Computed values

r2SCAN on r2SCAN+rVV10 geometries run on hydroxylated α-Al2O3(0001) surface with 15.3 bridging OH groups per nm², C atom (in a molecule with no bond to the surface; bonded to 2 H, O and C) of intact adsorbed SiMe3(OEt), coverage 0.73 per nm² finished: Q_Bader of C (ground state) = 0.52 e, final-state Bader charge of C, including the core-hole charge = -0.57 e, adsorbate Bader electron gain in the core-hole state (overstates charge transfer) = 0.07
r2SCAN on r2SCAN+rVV10 geometries run on F-covered AlN(0001) (3 F per 4 topmost Al), C atom (bonded to 3 H and C; C-C 1.48 Å) of intact adsorbed acetylacetone (enol), coverage 1.00 per nm² (remark: the slab has an unscreened polarization field; a bond of the surface opens) finished: Q_Bader of C (ground state) = 0.04 e, final-state Bader charge of C, including the core-hole charge = -1.14 e, adsorbate Bader electron gain in the core-hole state (overstates charge transfer) = 0.10
r²SCAN run on monoclinic ZrO2 (P21/c), C on O's site next to Y on Zr's site, charge -1, on the O site with 4 Zr at 2.15 to 2.27 Å, atom: C with 1 O at 1.57 Å, 3 Zr at 2.09 to 2.32 Å and 1 Y at 2.44 Å, part of the defect finished: QTAIM atomic charge of C in the ground state = -1.04 e
r²SCAN run on 4H-SiC, Rh in an interstitial position, 4H polytype, charge -1 finished: average Bader charge of 4 C atoms 2.1 Å from the defect center = -2.51 e, average Bader charge of 6 Si atoms 2.3 Å from the defect center = 2.64 e, average Bader charge of 5 C atoms 3.6 Å from the defect center = -2.75 e, average Bader charge of 3 Si atoms 3.8 Å from the defect center = 2.78 e, Bader charge on a single Si atom at 3.9 Å from the defect centre = 2.78 e, average Bader charge of 4 C atoms 4.8 Å from the defect center = -2.75 e
r2SCAN on r2SCAN+rVV10 geometries run on clean β-Si3N4(10-10) surface, C atom (bonded to 3 H and Si; C-Si 1.86 Å) of intact adsorbed SiMe3Cl, coverage 0.76 per nm² (remark: at best metastable, as a reacted form is lower) finished: Q_Bader of C (ground state) = -0.76 e, final-state Bader charge of C, including the core-hole charge = -1.43 e, adsorbate Bader electron gain in the core-hole state (overstates charge transfer) = 0.10
r2SCAN on r2SCAN+rVV10 geometries run on half-monolayer (2×1) phase of O in triply coordinated sites on Mo(110), C atom (in C3H8N; bonded to 3 H and N) of reacted Hf(NEtMe)4 (split into C9H24HfN3 (on Mo and O) and C3H8N (on Mo)), coverage 0.55 per nm² (remark: other products may be lower) finished: Q_Bader of C (ground state) = 0.34 e, final-state Bader charge of C, including the core-hole charge = -0.79 e, adsorbate Bader electron gain in the core-hole state (overstates charge transfer) = 0.50
r2SCAN on r2SCAN+rVV10 geometries run on hydroxylated α-cristobalite SiO2(101) (single silanols, 4.9 OH/nm²), C atom (in CHFeO2; bonded to H and 2 O) of the adsorbed product of the step O-Fe(C5H5)* + HCOOH → O-Fe(O2CH)* + CpH (earlier: FeCp2 binds at O-H and loses Cp as CpH), coverage 0.61 per nm² (remark: the product may have lower forms; less sure, as electrons probably drifted into a level that the hole pulls down) finished: final-state Bader charge of C, including the core-hole charge = 0.45 e, local spin magnetic moment on C in the core-hole state = -0.17 μB, adsorbate Bader electron gain in the core-hole state (overstates charge transfer) = 0.25
r2SCAN on r2SCAN+rVV10 geometries run on hydroxyl-terminated monoclinic HfO2 (-111) (terminal OH: 2.3 nm⁻², bridging OH: 2.3 nm⁻², H2O: 2.3 nm⁻²), C atom (in C8H25N4Sn; bonded to 3 H and N; C-N 1.47 Å; one of 2 alike) of reacted Sn(NMe2)4 (turned into C8H25N4Sn (with H from the slab, on Hf and O)), coverage 0.76 per nm² (remark: other products may be lower) finished: Q_Bader of C (ground state) = 0.35 e, final-state Bader charge of C, including the core-hole charge = -0.79 e, adsorbate Bader electron gain in the core-hole state (overstates charge transfer) = 0.09
r2SCAN on r2SCAN+rVV10 geometries run on bare Cu(100), C atom (in C5MoO5; bonded to O and Mo) of reacted Mo(CO)6 (split into C5MoO5 (on Cu) and CO (on Cu)), coverage 0.99 per nm² (remark: other products may be lower) finished: Q_Bader of C (ground state) = 0.93 e